Computed values

| crystal | space group | system | theory | remark | net spin moment [μ_B/atom] |
|---|---|---|---|---|---|
| trigonal MgNi2O3(10-10) | P-3m1 | 10.3 Å film | PW91 | - | 0.5 |
| orthorhombic Zn2Ni2TiSiO8 | Imm2 | - | GGA-PBEsol | - | 0.3 |
| CdI2-type FeBr2 | P-3m1 | sheet, 5 layers | rev-vdW-DF2 | - | 1.3 |
| monoclinic NiFe(100) | C2/m | 16.2 Å film | GGA-PBEsol | - | 1.6 |
| BaMn2P2 | - | (101) film, about 11 Å thick, with Sb for the outermost P | r²SCAN | - | 1.0 |
| BaSrMn2O6 | P-6m2 | - | HSE | not the ground state | 0.6 |
| VSe2 | P-3m1 | sheet, 3 layers | vdW-DF | - | 0.2 |
| Mn3ZnF8 | P2/m | - | GGA-PBE | - | 1.2 |
| orthorhombic Fe2CoAu | Pmmm | - | LDA | - | 1.7 |
| Fe | - | (111) film, about 8 Å thick, with Co for the outermost Fe | GGA-PBEsol | doubtful | 1.7 |
| monoclinic manganese phosphorus trisulfide (MnPS3) | C2/m | sheet, 1 layer | LDA | not the ground state | 1.0 |
| cubic Ta2MoCo(110) | Fm-3m | 6.7 Å film | GGA-PBE | - | 0.1 |
| PtNi4 | C2/m | (100) surface, 7.2 Å film | GGA-PBEsol | - | 0.6 |
| HfCoNiSi2 | I-4m2 | - | LDA | - | 0.0 |
| orthorhombic Na2MnCl4(010) | Pbam | 5.9 Å film | GGA-PBEsol | - | 0.7 |
| tetragonal ZrCrRu2(110) | P4/mmm | 6.7 Å film | RPBE | - | 0.5 |